orthorhombic In₂Zr₅Ge₂ in Cmce, No. 64 by DFT (r2SCAN) -> interband contribution to ε2 at 3 eV 15, interband contribution to ε2 at 5 eV 9.7
Tl3PaPu3Se8 in R-3m by r2SCAN+rVV10 -> average Tl Bader charge 0.58 e, average Pa Bader charge 2.09 e, average Pu Bader charge 1.71 e, average Se Bader charge -1.12 e
tetragonal Zn₂AuTa in P4mm, No. 99 by DFT (r2SCAN) -> wavelength of the dip in R(λ) 450 nm, reflectance at the local minimum of the reflection spectrum 49 %
Sr2PdSn6 in P-3m1 by DFT (r2SCAN) -> Vzz(Sr) 0.70 ×10²¹ V/m², η of the EFG at Sr 0.00, magnitude of the Sr quadrupole coupling constant 5.20 MHz, frequency of the uppermost Sr NQR line 0.866 MHz, Vzz(Pd) -2.62 ×10²¹ V/m², η of the EFG at Pd 0.00
tetragonal ScAcO₂S in P4mm, No. 99 by DFT (r2SCAN) -> Vzz(O) -2.02 ×10²¹ V/m², η of the EFG at O 0.51, magnitude of the O quadrupole coupling constant 1.25 MHz, frequency of the uppermost O NQR line 0.358 MHz, Vzz(S) 1.77 ×10²¹ V/m², η of the EFG at S 0.00
monoclinic IrAgNa₂F₈ in P2/m, No. 10 by DFT (r2SCAN) -> shortest Ir–F distance 1.92 Å, shortest Ag–F distance 2.02 Å, shortest Na–F distance 2.22 Å
orthorhombic CoVGe in Pnma, No. 62 by DFT (r2SCAN) -> V 3d PDOS per atom integrated over occupied states 3.9, centroid of the occupied V 3d PDOS (EF = 0) -1.75 eV, Co 3d PDOS per atom integrated over occupied states 8.0, centroid of the occupied Co 3d PDOS (EF = 0) -1.96 eV, Ge 4s PDOS per atom integrated over occupied states 1.4, centroid of the occupied Ge 4s PDOS (EF = 0) -9.66 eV
orthorhombic Ca₃BaGe₂ in Pmc2₁, No. 26 by DFT (r2SCAN) -> ΔHf -0.70 eV atom⁻¹